DFT results

crystal, symmetry, case, functional, calculated bandgap energy [eV]
Cd4SeTeS2, Amm2, +1.6% biaxial strain in the (100) plane, r²SCAN, 0.6
VSnTeS2Se, Cm, on the lattice of NbSnTeS2Se, HSE, 0.0